Simulation summary

Q: What does CCSD(T)//PBE0-D3(BJ) give for the gas-phase reaction SiH3CH2CHCH2 → CH2CCH2 + SiH4 (remark: not checked against measurements)?
A: The enthalpy of reaction at 298 K is 155.5 kJ mol⁻¹.

Task: estimate the PBE0-D3(BJ) result for the gas-phase reaction CH3C(CH2)NH2 → CH2C(CH2)NH2 + H (remark: not checked against measurements).
Answer: enthalpy of reaction at 298 K 359.9 kJ mol⁻¹ and entropy of reaction at 298 K and 1 bar 110 J/(mol K)